Simulation summary

- ZrIn2N3 [Immm]: MACE-MPA-0 (machine-learned potential) (remark: doubtful: the cell and its end members may not have kept one structure) excess enthalpy over a mechanical mixture of Fm-3m ZrN and Fm-3m InN 128.0 meV/atom